Simulation summary

According to PBEsol, a Si(Sb) center (site 3 of 3) in Al₆As₂PSb₃ (space group P3m1, no. 156) (1 out of 12) has an energy of substitution of 0.7 eV.
According to rSCAN, PtS₄Sn (space group C2/m, no. 12) has a calculated direct band gap of 1.417 eV.
According to LDA, a neutral Si-on-C antisite in Ge4Si3C (space group R3m) (32-atom cell, from the pure elements) (remark: doubtful: it includes the strain energy of another functional's geometry) has a formation energy E_f of -3.2 eV.
At the PBEsol level, an orthorhombic nickel monogermanide(001) slab (space group Pnma, no. 62) (5.7 Å slab) shows an average nearest-neighbor distance ⟨d_NN⟩ of 2.318 angstrom, a slab thickness d between the centres of the outermost atoms of 4.435 angstrom and a shortest interatomic distance d_min of 2.306 angstrom.